Calculated properties

compound & space group & theory & result \\
\hline
davanite (K2TiSi6O15) & - & r2SCAN with spin–orbit coupling & VB spin splitting 0.00 meV; valence-band spin-splitting constant 0.00 eV Å; conduction-electron spin splitting 0.00 meV; k-linear conduction-band spin-splitting coefficient 0.00 eV Å \\
monoclinic Ba2SrMoO6 & P2_1/c & r2SCAN with spin–orbit coupling & VB spin splitting 0.00 meV; valence-band spin-splitting constant 0.00 eV Å; conduction-electron spin splitting 0.00 meV; k-linear conduction-band spin-splitting coefficient 0.00 eV Å \\
monoclinic C9H16N2O4S & P2_1 & r2SCAN with spin–orbit coupling & VB spin splitting 7 meV; conduction-electron spin splitting 0.00 meV \\
orthorhombic Ga2TaSbO8 & Cmmm & r2SCAN with spin–orbit coupling & VB spin splitting 0.00 meV; valence-band spin-splitting constant 0.00 eV Å; conduction-electron spin splitting 0.00 meV; k-linear conduction-band spin-splitting coefficient 0.00 eV Å \\
monoclinic U2V2O11 & P2_1/c & r2SCAN with spin–orbit coupling & VB spin splitting 0.00 meV; valence-band spin-splitting constant 0.00 eV Å; conduction-electron spin splitting 0.00 meV; k-linear conduction-band spin-splitting coefficient 0.00 eV Å \\
C14H14O2S2 & C2/c & r2SCAN with spin–orbit coupling & VB spin splitting 0.00 meV; valence-band spin-splitting constant 0.00 eV Å; conduction-electron spin splitting 0.00 meV; k-linear conduction-band spin-splitting coefficient 0.00 eV Å \\
scheelite-type SrMoO4 & - & r2SCAN with spin–orbit coupling & VB spin splitting 0.00 meV; valence-band spin-splitting constant 0.00 eV Å; conduction-electron spin splitting 0.00 meV; k-linear conduction-band spin-splitting coefficient 0.00 eV Å \\
orthorhombic Cu2SiS3 & Fdd2 & r2SCAN with spin–orbit coupling & VB spin splitting 0.00 meV; valence-band spin-splitting constant 0.06 eV Å; conduction-electron spin splitting 0.00 meV \\
orthorhombic ZnSiN2 & Pna21 & r2SCAN with spin–orbit coupling & VB spin splitting 0.00 meV; conduction-electron spin splitting 0.00 meV \\
rhombohedral CsKPb2Cl6 & R3 & r2SCAN with spin–orbit coupling & VB spin splitting 11 meV; valence-band spin-splitting constant 0.32 eV Å; conduction-electron spin splitting 150 meV; k-linear conduction-band spin-splitting coefficient 1.2 eV Å \\
monoclinic PbAl2I2Br6 & C2/m & r2SCAN with spin–orbit coupling & VB spin splitting 0.00 meV; valence-band spin-splitting constant 0.00 eV Å; conduction-electron spin splitting 0.00 meV; k-linear conduction-band spin-splitting coefficient 0.00 eV Å \\
tetragonal Ta2Co2InSb & I-42d & r2SCAN with spin–orbit coupling & VB spin splitting 0.00 meV; conduction-electron spin splitting 0.00 meV \\
KScMo2O8 & P-3m1 & r2SCAN with spin–orbit coupling & VB spin splitting 0.00 meV; valence-band spin-splitting constant 0.00 eV Å; conduction-electron spin splitting 0.00 meV; k-linear conduction-band spin-splitting coefficient 0.00 eV Å \\
tetragonal Hg2SnSe4 & I-42m & r2SCAN with spin–orbit coupling & VB spin splitting 0.00 meV; valence-band spin-splitting constant 0.05 eV Å; conduction-electron spin splitting 0.00 meV; k-linear conduction-band spin-splitting coefficient 0.10 eV Å \\
rhombohedral CsRb4CuSb2 & R-3m & r2SCAN with spin–orbit coupling & VB spin splitting 0.00 meV; valence-band spin-splitting constant 0.00 eV Å; conduction-electron spin splitting 0.00 meV; k-linear conduction-band spin-splitting coefficient 0.00 eV Å \\
orthorhombic TaAsO4 & Pnna & r2SCAN with spin–orbit coupling & VB spin splitting 0.00 meV; valence-band spin-splitting constant 0.00 eV Å; conduction-electron spin splitting 0.00 meV; k-linear conduction-band spin-splitting coefficient 0.00 eV Å \\